DFT results

Formula  Symmetry  Theory  Lowest optical phonon at the zone centre (negative if imaginary) [cm⁻¹]
Hf₂Cu₂SnSiAs₂  #115  PBEsol  68.22
Au₂Cu₃NiIn₂  #38  MACE-MPA-0 (machine-learned potential)  39.24
TiMoAuAl₅  #25  HSE06  85.20
Ag₄AuIn₃  #10  PET-OMat-S (machine-learned potential)  35.29
GaSc₃N₃As  #156  PET-MAD-S 1.6 (machine-learned potential)  42.55
VRu₅ZrN₇  #160  MACE-MPA-0 (machine-learned potential)  -90.44
Ta4TiAl3  Fmmm  SevenNet-l3i5 (machine-learned potential)  47.75
K₂Hg₂STeSe  #8  MACE-MPA-0 (machine-learned potential)  10.65
BaHgZn₂  #160  HSE06  53.15
Zr₂Ti₂Mo₃N₇  #160  PET-OMat-S (machine-learned potential)  76.10
Zn₂In₂GaGe  #1  PBEsol  53.40
CoMoAs2  P63/mmc  PBEsol  112.2
Sn₄C₂TeSe  #187  PBEsol  46.33
Y₂Ni₄In₃  #164  SevenNet-l3i5 (machine-learned potential)  -39.45
Pb5Se4Te  P-6m2  PET-OMat-S (machine-learned potential)  -27.00
wolframite-type MgMoO₄  #13  SevenNet-l3i5 (machine-learned potential)  104.6